First-principles data

Q: What does HSE06 give for BaLa2O4 (Cmce)?
A: The calculated smallest valence-to-conduction band separation at the same k-point is 3.95 eV, the calculated density is 5.33 g/cm3 and the formation energy with respect to competing phases is 203 meV atom⁻¹.